Computed values

an O vacancy near the interface of Al2O3 on Ge(001), 0.4 Å into the amorphous Al2O3 from interface 1, the upper (001) face of Ge against Al2O3, at a site bonded to 1 Al + 2 Ge | HSE (remark: one site in one model; one charge is only metastable; includes a wider rearrangement of the stack; the carrier is trapped on other atoms nearby; its rebonding leaves an atom further out short of a bond; not converged with the cell's size; this method missed its lab check; includes rebonding) | vertical trap level ET − EV(Ge) for charge -1 → 0: 0.15 eV | relaxation energy after the vertical transition from charge -1 to 0: 1.02 eV | mass-weighted distortion ΔQ (0/-1): 25.1 amu^½ Å